{"compound": "Ag2HgGeTe2S2", "space_group": "C2", "system": "neutral tellurium monovacancy (VTe), Te-rich", "method": "r2SCAN+rVV10", "defect formation energy [eV]": 1.51}
{"compound": "CaTi(BO3)2", "space_group": "R-3", "method": "the study of doping limits (r2SCAN, against HSE06's band edges)", "n-type doping limit below the conduction-band bottom [eV]": -0.23, "p-type doping limit above the valence-band top [eV]": 1.68}
{"compound": "CoIn12V3O28", "space_group": "Imm2", "method": "r2SCAN", "remark": "the magnetic order is undecided", "net moment [μB per atom]": 0.05}
{"compound": "HP-caesium pentaborate(1 0 0) surface", "method": "r2SCAN", "adsorption energy of whole H2 in r2SCAN [eV]": -0.08}